## orthorhombic AlGa2As2Sb [Imm2]
PBE results
remark: doubtful: the gap is so narrow that the bands may be inverted
hole conductivity effective mass (directional harmonic mean): 0.060 m_0